Pd5AgSi [P4/mmm] by optB88-vdW → electronic DOS in a window of about ±0.2 eV centered on the Fermi energy 0.435 states/eV per atom
HfMoWC2 [R3m], on the lattice of HfTiWC2 by DFT (LDA) → electronic DOS in a window of about ±0.2 eV centered on the Fermi energy 0.690 states/eV per atom
Ti2VSi2Ge [Cmmm] by DFT-r2SCAN → electronic DOS in a window of about ±0.2 eV centered on the Fermi energy 0.559 states/eV per atom
La2ZrScGe2 [Immm], at 2 GPa by BEEF-vdW → electronic DOS in a window of about ±0.2 eV centered on the Fermi energy 1.383 states/eV per atom